Q: What does PBEsol give for cubic CuLiS (space group #216) (at 8 GPa)?
A: The lowest optical phonon at the zone centre (negative if imaginary) is 214.9 cm⁻¹ and the mean electronic relative permittivity is 7.384.

Task: estimate the PET-MAD-S 1.6+D3(BJ) (machine-learned potential) result for a 2D sheet of aluminium chloride (-2% biaxial strain in its plane).
Answer: lowest optical phonon at the zone centre (negative if imaginary) 121.0 cm⁻¹

Q: What does PBEsol give for cubic Ga3Te4 (space group #227)?
A: The lowest optical phonon at the zone centre (negative if imaginary) is 14.65 cm⁻¹.

Q: What does PET-OMat-S (machine-learned potential) give for tetragonal BaClF (space group #129) (on the lattice of PbFCl)?
A: The lowest optical phonon at the zone centre (negative if imaginary) is 81.19 cm⁻¹.